- saddle point for the gas-phase HfCl4 + PH3 → Hf(PH2)Cl3 + HCl protonolysis reaction, singlet path: ωB97X-D3(BJ) length of the forming H–Cl bond 1.44 Å, Mayer bond order of the incipient H···Cl bond 0.61